DFT results

According to r2SCAN+rVV10//rev-vdW-DF2, CH$_{3}$CH$_{2}$OH(a) → CH$_{2}$CH$_{2}$OH(a) + H(a) on the Ru(0001) surface with a preadsorbed oxygen density of 9.8 atoms/nm² (lateral cell area: 1.02 nm²) (remark: not checked against measurements) has a reaction energy (each species adsorbed separately) of 0.58 eV.

At the HSE06 level, a substitutional aluminum impurity at the zinc site adjacent to a substitutional aluminum impurity at the zinc site in ZnTe (minimum-energy configuration at every charge state) (remark: the pair may not be bound; not checked against measurements) shows a lowest principal value of the elastic dipole (positive if it expands the crystal) (charge +2, Fermi level at the valence band top) of 4.0 eV, a middle principal value of the elastic dipole (positive if it expands the crystal) (charge +2, Fermi level at the valence band top) of 4.2 eV and a highest principal value of the elastic dipole (positive if it expands the crystal) (charge +2, Fermi level at the valence band top) of 4.2 eV.